First-principles data

[ωB97M-V with measured sublimation enthalpies and rev-vdW-DF2's formation energy of the solid] reaction Ru(Me-amd)2(CO)2(g) + SiCl4(g) → RuSi(s) + 2 CH3NCCH2(g) + 1/4 C2H4(g) + 3/2 HCN(g) + 2 CO(g) + 4 HCl(g) + 1/2 NH3(g), Me-amd: N,N'-dimethylacetamidinate (remark: this method missed its lab check): reaction enthalpy at 298 K = 7.82 eV
[ωB97M-V with measured sublimation enthalpies] the reaction MoOF4(g) + 7/4 chd(g) → Mo(s) + 5/3 C6H6(g) + 1/2 CO2(g) + 4 HF(g), chd: 1,3-cyclohexadiene (remark: this method missed its lab check): reaction enthalpy at 298 K = -0.45 eV
[ωB97M(2) with measured sublimation enthalpies] reaction Ir(acac)(CO)2(g) + 9/2 CH3OH(g) → Ir(s) + 4 CH3CHO(g) + 7/2 HCHO(g) + H2O(g), acac: acetylacetonate (remark: the same calculation in ωB97M-V missed its lab check): reaction enthalpy at 298 K = 3.57 eV
[ωB97M(2) with measured sublimation enthalpies] reaction Ru(acac)2(CO)2(g) → Ru(s) + 5/2 C2H4(g) + 6 CO(g) + CH4(g), acac: acetylacetonate (remark: the same calculation in ωB97M-V missed its lab check): reaction enthalpy at 298 K = 5.48 eV
[CCSD(T) with measured sublimation enthalpies] the reaction Rh(cod)Cp(g) + 26 HCOOH(g) → Rh(s) + 39 CO(g) + 43/2 H2(g) + 13 H2O(g), cod: 1,5-cyclooctadiene: reaction enthalpy at 298 K = 21.42 eV
[ωB97M-V with measured sublimation enthalpies and rev-vdW-DF2's formation energy of the solid] reaction Co(acac)3(g) + Al(CH3CH(CH2)CH3)3(g) → CoAl(s) + 3 CH3C(CH2)CH3(g) + 3 CH3CCH(g) + 6 CO(g) + 6 H2(g), acac: acetylacetonate (remark: this method missed its lab check): reaction enthalpy at 298 K = 12.03 eV
[ωB97M-V with measured sublimation enthalpies and rev-vdW-DF2's formation energy of the solid] the reaction Co(acac)2(g) + 2/3 Si3H8(g) → CoSi2(s) + 3 C2H2(g) + 4 CO(g) + 20/3 H2(g), acac: acetylacetonate (remark: this method missed its lab check): reaction enthalpy at 298 K = 8.92 eV
[ωB97M(2) with measured sublimation enthalpies and rev-vdW-DF2's formation energy of the solid] reaction Sc(N(CH3)2)3(g) + 3 Al(C2H5)3(g) → Al3Sc(s) + 3 CH3NCH2(g) + 9 C2H4(g) + 6 H2(g) (remark: the same calculation in ωB97M-V missed its lab check): reaction enthalpy at 298 K = 9.66 eV
[ωB97M(2) with measured sublimation enthalpies and rev-vdW-DF2's formation energy of the solid] reaction Ti(CH3)2Cp2(g) + 3 Al(C2H5)3(g) → Al3Ti(s) + 12/5 CpH(g) + 9 C2H4(g) + 53/10 H2(g) (remark: the same calculation in ωB97M-V missed its lab check): reaction enthalpy at 298 K = 8.76 eV
[ωB97M-V with measured sublimation enthalpies and rev-vdW-DF2's formation energy of the solid] reaction MoH2Cp2(g) + 2 SiH4(g) → MoSi2(s) + 5 C2H2(g) + 5 H2(g) (remark: this method missed its lab check): reaction enthalpy at 298 K = 7.42 eV
[ωB97M(2) with measured sublimation enthalpies and rev-vdW-DF2's formation energy of the solid] reaction Ni(iPr-dad)2(g) + 3 SiH2I2(g) → NiSi2(s) + 2 CH3CN(g) + SiI2(g) + 5 C2H2(g) + 2 HCN(g) + 8 H2(g) + 4 HI(g), iPr-dad: 1,4-diisopropyl-1,4-diazabutadiene (remark: the same calculation in ωB97M-V missed its lab check): reaction enthalpy at 298 K = 19.38 eV
[CCSD(T) with measured sublimation enthalpies and rev-vdW-DF2's formation energy of the solid] reaction 2 Ni(CO)4(g) + 1/2 Si2H6(g) → Ni2Si(s) + 8 CO(g) + 3/2 H2(g): reaction enthalpy at 298 K = 1.72 eV
[ωB97M(2) with measured sublimation enthalpies and rev-vdW-DF2's formation energy of the solid] reaction TiCpCl3(g) + 3/2 [AlI3]2(g) + 9/2 H2(g) → TiAl(s) + AlCp(g) + AlCl3(g) + 9 HI(g) (remark: the same calculation in ωB97M-V missed its lab check): reaction enthalpy at 298 K = 11.35 eV
[ωB97M-V with measured sublimation enthalpies and rev-vdW-DF2's formation energy of the solid] reaction Ti(CH3CH(CH3)O)4(g) + Si2H6(g) → TiSi2(s) + 4 CH3C(CH3)O(g) + 5 H2(g) (remark: this method missed its lab check): reaction enthalpy at 298 K = 3.83 eV